Formula & Method & Remark & Activation barrier with respect to the separately adsorbed reactants [eV] \\
\hline
elementary step cyclo[CCCHCHCHCH]* + O* -> cyclo[CCCCHCHCH]* + OH* on the Ir(211) surface & rev-vdW-DF2 & this method missed its lab check; the barrier may be too low, as DFT didn't follow the whole path & 1.79 \\
MoO2I2 + Al → MoO2I + AlI reaction with all species adsorbed on Mo(110) & rev-vdW-DF2 & this method missed its lab check & 0.72 \\